[PBEsol on HSE06 geometries] monoclinic HfO2 in #14, nitrogen–titanium complex (N(i)–Ti(Hf)), charge +2, spin 1/2, about C1 symmetry, nucleus: O with 1 N at 1.36 Å, 1 Ti at 2.22 Å and 2 Hf at 2.29 to 2.40 Å, 1.36 Å from the atom with the most spin: isotropic ¹⁷O HFCC = -6.88 MHz, ¹⁷O dipolar hyperfine coupling T (A∥ = a_iso + 2T) = -22.6 MHz, ¹⁷O quadrupole coupling constant = -10.7 MHz, net spin within the atom's Voronoi cell = 0.128 electrons